When Sr2PdBi3 in Pmm2 is calculated with r2SCAN+rVV10, the nearest neighbours (Pd–Bi) is 2.67 Å, the nearest neighbours (Bi–Bi) is 3.10 Å, the nearest neighbours (Sr–Pd) is 3.40 Å and the nearest neighbours (Sr–Bi) is 3.45 Å.
We ran r2SCAN+U on Li3Fe4CrO8 in C2/m, #12 and found that its nearest neighbours (Cr–O) is 2.02 Å, its nearest neighbours (Fe–O) is 2.04 Å and its nearest neighbours (Li–O) is 2.14 Å.
When La6Rh20P13 in P-3, #147 is calculated with DFT (r2SCAN), the nearest neighbours (Rh–P) is 2.27 Å and the nearest neighbours (La–P) is 3.05 Å.
We ran DFT (r2SCAN) on Ti4Cr2Si5 in Ibam, #72 and found that its nearest neighbours (Cr–Si) is 2.43 Å, its nearest neighbours (Si–Si) is 2.44 Å and its nearest neighbours (Ti–Si) is 2.45 Å.
We ran DFT (r2SCAN) on Y3Cu2Ge4 in C2/m, #12 and found that its nearest neighbours (Cu–Ge) is 2.31 Å, its nearest neighbours (Y–Cu) is 3.03 Å and its nearest neighbours (Y–Ge) is 3.05 Å.
We ran DFT (r2SCAN) on SrSF in C2/m and found that its nearest neighbours (S–S) is 2.10 Å and its nearest neighbours (Sr–F) is 2.48 Å.
When TiCuAl in Imma, #74 is calculated with DFT (r2SCAN), the nearest neighbours (Cu–Al) is 2.47 Å and the nearest neighbours (Ti–Cu) is 2.87 Å.
When BaPd2Ga2 in I4/mmm, #139 is calculated with DFT (r2SCAN), the nearest neighbours (Pd–Ga) is 2.51 Å and the nearest neighbours (Ba–Ga) is 3.54 Å.
We ran r2SCAN+rVV10 on Na2PbTeSe in Cmcm, #63 and found that its nearest neighbours (Na–Se) is 2.80 Å and its nearest neighbours (Pb–Te) is 3.07 Å.
When K2Au2UTe4 in C2/m, #12 is calculated with r2SCAN+rVV10, the nearest neighbours (Au–Te) is 2.74 Å, the nearest neighbours (U–Te) is 3.05 Å and the nearest neighbours (K–Te) is 3.45 Å.
We ran DFT (r2SCAN) on La3Mg2Au3In in Amm2, #38 and found that its nearest neighbours (Mg–Au) is 2.78 Å, its nearest neighbours (Au–In) is 2.94 Å and its nearest neighbours (La–Au) is 3.15 Å.
When Zr4GeN2S in P-6m2, #187 is calculated with DFT (r2SCAN), the nearest neighbours (Zr–N) is 2.28 Å, the nearest neighbours (Zr–S) is 2.66 Å and the nearest neighbours (Zr–Ge) is 2.84 Å.
When Pu2TeF4 in R-3m is calculated with r2SCAN+U, the nearest neighbours (Pu–F) is 2.37 Å and the nearest neighbours (Pu–Te) is 3.31 Å.
We ran r2SCAN+rVV10 on Rb5KO3 in P2/m, #10 and found that its nearest neighbours (K–O) is 2.78 Å and its nearest neighbours (Rb–O) is 2.78 Å.
When actinium dihydride in Fm-3m, #225 is calculated with DFT (r2SCAN), the nearest neighbours (Ac–H) is 2.56 Å.
We ran DFT (r2SCAN) on ScZr2In in I4/mmm, #139 and found that its nearest neighbours (Sc–In) is 3.09 Å and its nearest neighbours (Zr–Zr) is 3.09 Å.